{"compound": "GdHfH4", "space_group": "P4/mmm", "method": "r2SCAN meta-GGA", "calculated density [g cm⁻³]": 9.22, "E_hull (compound itself excluded from the hull) [meV per atom]": 3, "cohesive energy of the solid [eV per atom]": 3.92, "density of states at the Fermi level [per eV per atom]": 0.15}
{"compound": "Zr6FeTe2", "space_group": "P-62m", "method": "r2SCAN meta-GGA", "calculated density [g cm⁻³]": 7.41, "E_hull (compound itself excluded from the hull) [meV per atom]": -4, "cohesive energy of the solid [eV per atom]": 5.36}
{"compound": "Gd2FeI2", "space_group": "R-3m", "method": "r2SCAN+rVV10", "calculated density [g cm⁻³]": 6.64, "E_hull (compound itself excluded from the hull) [meV per atom]": 197, "cohesive energy of the solid [eV per atom]": 4.00, "density of states at the Fermi level [per eV per atom]": 0.16}
{"compound": "S2O3Cl3", "space_group": "C2", "method": "r2SCAN+D4", "calculated density [g cm⁻³]": 2.07}